Computed values

[DFT-r2SCAN] Ge2 La6 Rh1 S14 [P1]: 24 component of the elastic stiffness tensor in Voigt notation = 0.4 GPa, 25 component of the elastic stiffness tensor in Voigt notation = -1.4 GPa, 26 component of the elastic stiffness tensor in Voigt notation = -0.5 GPa, 34 component of the elastic stiffness tensor in Voigt notation = -1.0 GPa, 35 component of the elastic stiffness tensor in Voigt notation = 0.0 GPa, 36 component of the elastic stiffness tensor in Voigt notation = 0.4 GPa
[DFT-r2SCAN] Cu1 Ga4 Ni2 Y1 [R-3m]: small-sphere absorption in water over the 400–700 nm range = 18 μm²/μm³, small-sphere absorption in water over the 700–1350 nm range = 6.7 μm²/μm³
[r2SCAN+rVV10] Ca2 Mn1 Te3 [Cmcm]: largest spin magnetic moment in an atom-centered sphere = 4.24 μ_B
[DFT-r2SCAN] Sn2 Sr5 [Ibam]: V_zz at the Sn nucleus = -3.40 ×10²¹ V/m², EFG asymmetry (Sn) = 0.50
[DFT-r2SCAN] CrVO4-type aluminum orthophosphate: average atomic basin volume of aluminum from Bader analysis = 3.3 Å3, average atomic basin volume of phosphorus from Bader analysis = 2.7 Å3, average atomic basin volume of oxygen from Bader analysis = 13.0 Å3
[DFT-r2SCAN] Ag6TeO6 (silver orthotellurate) [R-3]: E_f = -0.48 eV atom⁻¹
[r2SCAN+rVV10] Ba2 Bi1 Ga1 Sb1 [Pmmn], 121Sb Mössbauer spectrum: δ(Sb) relative to InSb = 0.80 mm/s, Sb quadrupole coupling constant = -9.21 mm/s, V_zz at the Sb nucleus = 21.0 ×10²¹ V/m², EFG asymmetry (Sb) = 0.54
[DFT-r2SCAN] Ag4 In2 Mg1 Sr1 [R-3m]: width of the hyperbolic frequency range = 0.00 eV, mean imaginary part of the interband dielectric function from 800 to 2500 nm = 31